Computed values

formula	system	method	remark	trap depth E_c − E_t (−/+) [eV]
O-site F dopant in a-InGaZnO4	O site with d(O–Ga) = 1.92 Å and d(O–Zn) = 1.94, 1.99, 2.06 Å in the defect-free cell	DD-PBE0	a learned potential made the glass; not checked against measurements; one site in one model	-0.39